DFT results

LAK ΔSCF on r2SCAN geometries run on TiN(111)/orthorhombic Hf0.5Zr0.5O2/TiN(111) stack, Zr atom (bonded to 3 N at 2.21 to 2.26 Å and 1 O at 2.35 Å; 0.2 Å from the defect's centre; in the electrode's outer plane that the polarization points towards) at a Ti vacancy (in the electrode's outer plane that the polarization points towards) in a stack (remark: atoms' shifts narrowly missed their lab check; one small model of the interface; atoms move off their sites; the stack's own moments are left out; the oxide's binding energies are probably too high) finished: Zr 3d XPS binding energy difference (solid vs. Fermi level minus gas-phase ZrF4 vs. vacuum level) = -11.61 eV